Simulation summary

1. Ca2Si5N8 in Cc, (110) slab: r²SCAN+rVV10 (remark: may be polar) E_surf 2.4 J/m2
2. Ta2NbC2 in C2/c, (11-1) surface: r²SCAN E_surf 2.6 J/m2
3. CaNb4O6 in P4/mmm: r²SCAN, intrinsic part, bands filled at 300 K r2SCAN spin Hall conductivity with spin polarization parallel to the spin current 0 ħ/e S/cm, spin Hall conductivity σSH from the r2SCAN meta-GGA -44 ħ/e S/cm
4. MgIn2Se2S2 in R-3m: r²SCAN+rVV10 compression modulus 35 GPa
5. ordered Ag2Te0.5S2.5 in I4/m: r²SCAN+rVV10 total magnetic moment per atom 0.0 μ_B/atom
6. ScRu4Ga3 in Im-3m, (110) slab: r²SCAN E_surf 2.0 J/m2
7. Cd3ZnO4 in Pmn21: Boltzmann equation in r²SCAN r2SCAN BTE coherent share of κ_lat at room temperature 3.37 %, ratio of maximum to minimum directional lattice thermal conductivity at room temperature from the Boltzmann transport equation with the r2SCAN functional 1.46, lowest directional κL at room temperature (r2SCAN, phonon BTE) 5.63 W m⁻¹ K⁻¹, average phonon linewidth-to-frequency ratio at room temperature from the Boltzmann transport equation with r2SCAN 1.28 %, κl,avg at room temperature (r²SCAN) 6.79 W m⁻¹ K⁻¹
8. Mg4TeSe2S in Pmn21, temperature: 600, bands: hse06, carriers: holes, doping: 19: r²SCAN's bands fitted to HSE06's (with spin-orbit coupling) SOC-included HSE06 gap of the input bands 3.46 eV
9. RbNa2AsO4 in I-42m: HSE computed Eg^dir 5.55 eV
10. Ti3Al2 in R-3m: r²SCAN total magnetic moment per atom 0.3 μ_B/atom
11. NiZnAl4 in I41/amd: r²SCAN phonon-limited resistivity at room temperature along the most conductive direction (r2SCAN, with any spin-orbit correction) 5.94 μΩ·cm
12. Fe2NiB in I-4: r²SCAN shear modulus 96 GPa, modulus of elasticity in tension 251 GPa
13. double perovskite Ba2NiMoO6 in Fm-3m, temperature: 300, mass of: Ba, mass: 87.6: Boltzmann equation in r²SCAN+U, with Ba's mass set to 87.6 (remark: without scattering by spins) r2SCAN+U phonon thermal conductivity in the b direction at room temperature from the Boltzmann transport equation with one element's atomic mass changed 7.66 W m⁻¹ K⁻¹, κph ∥ c (300 K, phonon BTE, r2SCAN+U, mass of one atomic species changed) 7.66 W m⁻¹ K⁻¹
14. InSbSe in Pnma, (001) slab: r²SCAN+rVV10 ionization energy 5.6 eV
15. BaBi3Fe3TiO12 in R3: r²SCAN+U min. optical phonon freq. 48 1/cm
16. ζ-Ti4N3, (10-14) slab: r²SCAN E_surf 2.2 J/m2
17. GaAlP2 in P-4m2: r²SCAN+rVV10 shear modulus 54 GPa, modulus of elasticity in tension 135 GPa
18. Sn(PO4)(OH) in P-1: r²SCANh computed band gap Eg 5.2 eV
19. NiSeO4 in Cmcm: Boltzmann equation in r²SCAN+U proportion of κ_lat due to intermode phonon tunnelling at room temperature (Boltzmann transport, r²SCAN+U) 2.00 %, mean phonon Γ/ω at room temperature (r2SCAN+U BTE) 1.60 %
20. Ni2Ir in Cmcm: r²SCAN, at 300 K with vibrations r2SCAN volume at room temperature including vibrational effects 12.03 Å^3/atom
21. MgZnS2 in Pna21: r²SCAN+rVV10 highest piezoelectric coupling k² for thickness-longitudinal vibration 2.4 %, largest d33 over all crystal orientations 6.5 pC/N, piezoelectric coefficient e33 along the direction of its maximum 0.44 C/m2, largest transverse piezoelectric stress coefficient e31,f of a film clamped in plane 0.42 C/m2, largest g33 over all crystal orientations 90.7 mV m/N, max. harvester FoM e31,f²/ε 2.6 GPa
22. Ca5MnO6 in C2/m: HSE computed Eg^dir 4.44 eV
23. wolframite-type InNbO4, start: r²SCAN: GW (G0W0@r²SCAN) computed band gap Eg 5.1 eV
24. Fe7Co in Im-3m: r²SCAN ΔHf -0.1 eV per atom